Computed values

GeSiS4 (I-4); DFT-LDA; mean electron mass: 0.62 electron masses
Ca2AgSb (Fm-3m); TASK (remark: doubtful: the gap is so narrow that the bands may be inverted); mean electron mass: 0.22 electron masses
H4SnNBr3 (R3); r2SCAN+rVV10; mean electron mass: 0.47 electron masses
InGa3AlP5 (R3m); r2SCAN meta-GGA (remark: doubtful); mean electron mass: 0.15 electron masses
InGa3TeSe3 (Cm); HSE06+D3(BJ); mean electron mass: 0.14 electron masses
ScAl2N3 (Imm2); DFT (PBEsol); mean electron mass: 0.49 electron masses
CaBiAlO4 (C2/m); r2SCAN-L; mean electron mass: 0.60 electron masses
Ba4H4At3Cl (I4mm); SCAN+rVV10; mean electron mass: 0.52 electron masses
MgHgS2 (R3m); GLLB-SC; mean electron mass: 0.16 electron masses
ZrTeH2 (R3m); TASK; mean electron mass: 0.32 electron masses
Pb2InO3F (P4/nmm); HISS; mean electron mass: 0.50 electron masses
SnSi4C5 (I-4m2); GFN1-xTB (tight binding); mean electron mass: 0.43 electron masses